Calculated properties

When PaS2I (Pmmn, #59) is calculated with r²SCAN+rVV10, the in-plane conduction-band effective mass is 2.7 m_e, the m_e* (DOS) is 10 m_e, the conduction band effective density of states N_c at room temperature is 7.9e+20 cm⁻³, the energy difference between the first and second conduction bands is 0.00 eV, the hole mass is 1.2 m_e and the in-plane hole effective mass m*_h,∥ is 0.83 m_e.
When Mn2PdPt (I4/mmm) is calculated with r²SCAN, the magnetic moment is 0.00 Bohr magnetons per atom.
We ran r²SCAN on Co2Rh4GaAl (P4/mmm, #123) and found that its unscreened Drude plasma energy is 4.15 eV, its lowest of the three principal unscreened plasma energies is 4.06 eV, its lowest bulk plasmon energy is 19.31 eV, its α_s (opaque sample) is 43 %, its fraction of daylight transmitted by a 10-nm-thick film is 17 % and its energy width ΔE of the hyperbolic window is 0.00 eV.
We ran r²SCAN on KBa2AcO4 (P2/m, #10) and found that its valence-band separation E_v1 − E_v2 is 0.02 eV.
We ran r²SCAN on UCoB4 (Pbam) and found that its avg. Bader vol. (U) is 16.4 Å3, its avg. Bader vol. (Co) is 9.7 Å3 and its avg. Bader vol. (B) is 8.0 Å3.
When K4CdAs2 (R-3m, #166) is calculated with r²SCAN+rVV10, the shear modulus μ is 8.0 GPa, the modulus of elasticity in tension is 20.7 GPa, the Poisson's ratio σ is 0.30, the density ρ is 2.64 g/cm³, the inverse volume compressibility is 16.9 GPa and the A^U is 1.3.
We ran r²SCAN+rVV10 on CrSnSe3 (R-3, #148) and found that its magnetic moment is 0.60 Bohr magnetons per atom.
When NiRuAl2 (Fm-3m, #225) is calculated with r²SCAN, the 400–700 nm absorption cross section per volume of a sphere in water in the small-particle limit is 18 μm²/μm³ and the 700–1350 nm absorption cross section per volume of a sphere in water in the small-particle limit is 6.8 μm²/μm³.
We ran r²SCAN on ZrPd6Zn5 (Cmmm, #65) and found that its Zr 4d orbital occupancy per atom is 3.1, its barycentre of the filled part of the Zr 4d band referenced to the Fermi energy is -3.29 eV, its Pd 4d orbital occupancy per atom is 9.4, its barycentre of the filled part of the Pd 4d band referenced to the Fermi energy is -3.60 eV, its Zn 3d orbital occupancy per atom is 10 and its barycentre of the filled part of the Zn 3d band referenced to the Fermi energy is -7.59 eV.
We ran r²SCAN on MnZn (P4/nmm, #129) and found that its intensity reflection coefficient at 450 nm is 51 %, its intensity reflection coefficient at 550 nm is 46 %, its intensity reflection coefficient at 633 nm is 50 % and its intensity reflection coefficient at 650 nm is 52 %.
When Y2CuGe2 (C2/m, #12) is calculated with r²SCAN, the Y 4d orbital occupancy per atom is 2.1, the barycentre of the filled part of the Y 4d band referenced to the Fermi energy is -2.41 eV, the Cu 3d orbital occupancy per atom is 9.7, the barycentre of the filled part of the Cu 3d band referenced to the Fermi energy is -3.60 eV, the Ge 4s orbital occupancy per atom is 1.4 and the barycentre of the filled part of the Ge 4s band referenced to the Fermi energy is -9.00 eV.
When BaMgTiF7 (P21/c, #14) is calculated with r²SCAN+U, the elastic stiffness constant C11 is 86.8 GPa, the elastic stiffness constant C12 is 48.5 GPa, the elastic stiffness constant C13 is 40.2 GPa, the elastic stiffness constant C22 is 98.7 GPa, the elastic stiffness constant C23 is 37.5 GPa and the elastic stiffness constant C33 is 115 GPa.